amorphous In-Ga-Zn-O (In:Ga:Zn = 4:1:1), O atom (bonded to 2 In and 1 Ga at 1.84 to 2.17 Å), quenched sample no. 2, free of defects / r2SCAN meta-GGA (remark: such values missed their lab check; a learned potential made the glass) / ¹⁷O quadrupole coupling constant (C_Q): -3.92 MHz / asymmetry parameter of the nuclear quadrupole interaction: 0.72
fluorinated m-HfO2(-111) with 18.3 F/nm², reaction Hf(CF3COO)* + 3 F* → Hf vacancy + HfF3(CF3COO)(g) at a top Hf atom (originally bonded to already come out onto the surface, 6.3 Å from its site, and has 6 F), restructured surface, 1.31 nm² supercell / ωB97M-V//r2SCAN+rVV10 (remark: not checked against measurements; the surface has many rebuilt forms, and lower ones may exist; the surface is metastable, as it has a lower form) / desorption energy of the etching product: 3.32 eV
aqueous species MoO2F2(OH)⁻, distorted trigonal bipyramidal, singlet / B3LYP-D4/C-PCM with no outer waters / shortest bond distance d(Mo–F): 1.954 Å / longest Mo–F bond distance: 1.965 Å / d(Mo–O_oxo): 1.707 Å / Mo–O distance to the hydroxido ligand: 1.936 Å
bare Ir(111) slab, Ru atom (in C14H17Ru; bonded to 10 C) of the adsorbed product of the step Ru(EtCp)2 → C14H17Ru* + H* (Ru(EtCp)2 dissociates at a C-H bond of an ethyl's CH3), surface coverage 0.98 nm⁻² / RPBE ΔSCF on r2SCAN+rVV10 geometries (remark: its lab check passed, but had no case like this; its calibration, in a metal, may not carry over; the product may have lower forms; a charge-transfer final state, so the main line may lie higher; less sure for a transition metal in a compound) / Ru 3d5/2 BE (vs. EF, one-point calibration to experiment): 280.13 eV
diamond cubic Si, Mo_Si, charge -1, spin 1/2, about D2d symmetry, nucleus: Si with 4 Si at 2.35 to 2.36 Å, 7.71 Å from the atom with the most spin, mean of 4 alike / r2SCAN on HSE06 geometries / ∫(ρ↑ − ρ↓) dV over the atom's Voronoi cell: 0.001 electrons
4H-SiC (P63mc), H_i–P_Si complex, k-type Si site, M = 0 μB (q = +2), M = 1 μB (q = +1), metastable structure at q = +1 / DD-r2SCAN (remark: one charge is never the lowest (negative U); it has rearranged away from the named sites; the pair isn't bound at some charges; one vibration describes it poorly; from an extrapolated curve; such barriers missed their lab check, and real ones can be far lower) / classical electron capture barrier at charge +2 from the configuration coordinate diagram: 0.02 eV / Marcus activation energy for electron capture by the defect in charge state +2: 0.02 eV / Marcus-theory energy barrier to hole capture, initial charge +1: 0.48 eV
the reaction Ru(PhEt)(chd)* → Ru(cyclo[C(CHCH3)CHCHCHCHCH])(chd)* + H* on Ru(0001) precovered with 3.8 NH per nm², 1.59 nm² cell, PhEt: ethylbenzene, chd: 1,3-cyclohexadiene / RPBE//rev-vdW-DF2 (remark: any barrier to entering the layer is left out) / apparent activation energy relative to the gas-phase reactant: 1.74 eV
the gas-phase reaction GeMe3(NEtMe) → GeMe2(NEtMe) + Me / a collision-limit estimate on ωB97M-V//PBE0-D3(BJ) (remark: not checked against measurements) / maximum possible log10 k∞ at 200 °C, k∞ in s⁻¹: -17.0 / maximum possible log10 k∞ at 300 °C, k∞ in s⁻¹: -10.8 / maximum possible log10 k∞ at 400 °C, k∞ in s⁻¹: -6.5
zinc-blende InP, V_P, spin state with total moment 0 μB for defect charge +1 and 1 μB for defect charge 0 / DD-r2SCAN (remark: one charge is never the lowest (negative U); such barriers missed their lab check, and real ones can be far lower) / classical electron capture barrier at charge +1 from the configuration coordinate diagram: 0.02 eV / Marcus activation energy for electron capture by the defect in charge state +1: 0.01 eV / Marcus-theory energy barrier to hole capture, initial charge 0: 0.36 eV
amorphous In-Ga-Zn-O (In:Ga:Zn = 1:2:1), metal with a share of the trapped electrons at interstitial H (charge -1; with two electrons trapped on metals) / r2SCAN ΔSCF (remark: not checked against measurements; a learned potential made the glass; some sites may ionize in a larger cell; some sites include a lasting rearrangement of the glass; most sites are probably less stable than at charge +1) / 1-standard-deviation spread of the Zn 2p XPS chemical shift over the 4 sites at which that atom is zinc: 0.32 eV
zinc-blende BP (F-43m), As_B, chemical potentials referenced to the elemental phases / r2SCAN with HSE06 band edges (remark: not converged with the cell's size; not checked against measurements) / E_form (EF at midgap): 4.40 eV / defect charge state q (EF at midgap): 1 e
dissociative electron attachment to gas-phase YH2(NH2) forming NH2⁻ and YH2 / PBE0-D3(BJ)//ωB97X-D3(BJ) (remark: not checked against measurements) / thermodynamic threshold energy at 0 K: 3.69 eV
amorphous In-Ga-Zn-O (In:Ga:Zn = 2:1:1), Zn atom (bonded to 4 O; 3.62 Å from the defect) at an O vacancy holding one H (charge +1; as H on metal; the missing O was bonded to 1 In, 1 Ga and 1 Zn; nearest metals Zn at 1.7 Å, In at 2.1 Å, Ga at 2.5 Å, Ga at 3.0 Å and Zn at 3.6 Å) / LAK on r2SCAN geometries (remark: such values missed their lab check; a learned potential made the glass; includes a lasting rearrangement of the glass) / ⁶⁷Zn C_Q: -28.3 MHz
Rh (Fm-3m), S on Rh's site at the coherent twin boundary on (111) / r2SCAN meta-GGA (remark: this method missed its lab check; a lower structure may be missing) / Δγ per 1% of sites (dilute random solution estimate): -5.2 mJ/m²
LiF (100) surface, reaction LiH* → Li vacancy + LiH(g) at a top Li atom (originally bonded to 5 F), 1.18 nm² supercell / ωB97M-V//r2SCAN+rVV10 (remark: not checked against measurements) / desorption energy of the etching product: 3.57 eV
gas-phase electron-impact dissociative ionization e + PHCl → PH⁺ + Cl + 2e / B2GP-PLYP-D3(BJ)//ωB97X-D3(BJ) (remark: not checked against measurements) / thermodynamic threshold energy at 0 K: 13.30 eV